DFT results

- SiO2(101) (α-cristobalite, 4.9 single silanols/nm²), band of the symmetric Ru-C stretch of CH bonded to two C and Ru (one mode per cell) at the reacting site after the step O-H* + RuCp2 → O-Ru(C5H5)* + CpH, cell area 1.6 nm²: PBEsol (remark: such values missed their lab check in r2SCAN+rVV10; the product may have lower forms; less sure, as it couples to atoms that were held) harmonic frequency ω 439 1/cm
- diamond cubic Si [#227], complex of a substitutional C dopant and an O interstitial defect, charge 0, Cs symmetry, local vibrational mode: the highest of 5, an asymmetric Si-O-Si stretch: HSE06 at r²SCAN's lattice harmonic wavenumber for a supercell of 64 lattice sites with single-k-point sampling 1141 1/cm